Simulation summary

Be<sub>15</sub>PbTe<sub>8</sub>S<sub>8</sub> (C2) by r²SCANh -> computed electronic band gap 1.99 eV
Tl3HoSe3 (P21/m) by r²SCAN+rVV10 -> modulus of rigidity 12 GPa, E-modulus 31 GPa
Er3Cu3Sb4 (I-43d), (110) surface by r²SCAN+rVV10 (remark: 4f levels left out) -> ionization potential (IP) 3.55 eV
(111)-oriented VIn<sub>3</sub>O<sub>6</sub> surface (Ia-3), on: cation by r²SCAN+U (remark: with the H2O split) -> cation-site H<sub>2</sub>O adsorption energy -1.24 eV, cation-site adsorption energy of CO relative to that of H<sub>2</sub>O 0.71 eV
Y<sub>4</sub>GeSe<sub>3</sub> (I4/mmm) by r2SCAN meta-GGA (remark: 98% if the elements aren't told apart) -> fraction of the Wulff shape covered by the predominant {hkl} family 66 %
Sn<sub>4</sub>Cd<sub>4</sub>Sr<sub>3</sub> (Immm) by r2SCAN meta-GGA -> calculated density 6.31 g/cm3, ΔE vs. competing phases -1 meV/atom, cohesive energy E<sub>c</sub> 2.59 eV per atom, N(E<sub>F</sub>) 0.23 per eV per atom
(331)-oriented C15 Pt<sub>2</sub>Ca surface by GGA-PBEsol -> surface energy per unit area 1.54 J/m²
Fe3AlSi2 (P-3m1), (01-12) surface, no spin by r2SCAN meta-GGA -> surface energy per unit area 2.46 J/m²